Computed values

Q: What does r²SCAN+rVV10 give for an F atom (in F4W; bonded to W) of the adsorbed product of the step O-H* + O-WF5* → (O)2WF4* + HF (earlier: WF6 binds at O-H and loses F as HF) on a-InGaZnO4 with OH coverage of 6.9 nm⁻² (0.86 nm⁻² coverage) (remark: one small patch, and a learned potential made the glass; the surface is metastable, as it has a lower form; the product may have lower forms)?
A: The d_F-W is 1.85 Å and the vertical distance above the highest heavy atom of the adsorbate-free surface is 1.9 Å.